First-principles data

Al4Pt7Y (space group I4/mmm); DFT (r2SCAN); modulus of rigidity (G): 47 GPa; Young's modulus E: 130 GPa
Nb3SbS6 (space group P6_322); r2SCAN+rVV10; enthalpy of formation: -1.11 eV/atom
Cr5Te6(11-20) (space group P-31m); DFT (r2SCAN); surface formation energy: 0.48 J m-2
K2LiCrH6 (space group P-3m1); DFT (r2SCAN); H2 release energy: 0.83 eV per molecule; relative mass loss Δm/m_0 for the first H2 release step: 2.11 %
Pt3Si (space group Pnma); DFT (r2SCAN); net magnetization: 0.00 μ_B/atom
WFeBr3Cl3 (space group Cc); r2SCAN+U+rVV10; calculated energy band gap: 1.39 eV
MgAl2TiO6 (space group R-3); r2SCAN+rVV10; calculated direct gap E_g^dir: 2.97 eV
hexagonal β-CuSCN; DFT (r2SCAN); enthalpy of formation: 0.14 eV/atom
CuPdMg (space group I4/mmm); DFT (r2SCAN); average volume per atom: 15.4 A^3/atom
W3Ge2 (space group P2_1/m); the learned potential PET-MAD, at its own relaxed structure and not DFT's; MLIP-relaxed volume: 18.77 A^3/atom; formation energy ΔE_f with structures relaxed and evaluated by a machine-learned interatomic potential: 0.095 eV/atom; machine-learned force field energy above the hull of competing phases at MLFF-optimised geometries: 95 meV/atom
LiGa(CO3)2·10H2O (space group P-1); r2SCAN+rVV10; enthalpy of formation: -1.24 eV/atom
HfPt3K2Te2S4 (space group C2/m); r2SCAN+rVV10; enthalpy of formation: -0.93 eV/atom
SnWO5 (space group Cmcm); r2SCAN+rVV10; calculated density: 6.62 g/cm^3; decomposition energy (negative if stable): 132 meV/atom; E_coh: 5.77 eV/atom
In3Lu2P5 (space group Cmc2_1); r2SCAN+rVV10; enthalpy of formation: -0.68 eV/atom
Ga2Se2S(010) (space group Cc); r2SCAN+rVV10; ionization potential: 6.04 eV
V3Mn3RuGa (space group R-3m); DFT (r2SCAN); site magnetic moment (max.): 2.98 μ_B; saturation magnetisation μ_0M_s: 0.32 T; absolute value of the spin polarization at E_F: 15 %
CuRhTa (space group Pnma); DFT (r2SCAN); modulus of rigidity (G): 74 GPa; Young's modulus E: 201 GPa
Mg3Fe13V8O32 (space group C2/m); r2SCANh; calculated energy band gap: 0.91 eV
IrTi2O6 (space group P2_1/c); r2SCAN+U; bulk elastic modulus: 245 GPa
Ti3MnZn2C (space group Fd-3m); DFT (r2SCAN); site magnetic moment (max.): 3.59 μ_B; saturation magnetisation μ_0M_s: 0.26 T; absolute value of the spin polarization at E_F: 10 %; lowest energy among non-FM spin configurations, referenced to FM: 68 meV per magnetic atom
AlAu3O4 (space group Cmmm); DFT (r2SCAN); average volume per atom: 12.8 A^3/atom
MgFeGa (space group P4122); DFT (r2SCAN); enthalpy of formation: -0.12 eV/atom
GdAlO3 (space group R-3c); DFT (r2SCAN); enthalpy of formation: -3.57 eV/atom [experiment: GdAlO3 (perovskite, Pnma): formation enthalpy = -1785 kJ/mol (298 K)]
TiSr2SiO6 (space group Pna2_1), spin polarization neglected; DFT (r2SCAN); calculated direct gap E_g^dir: 3.79 eV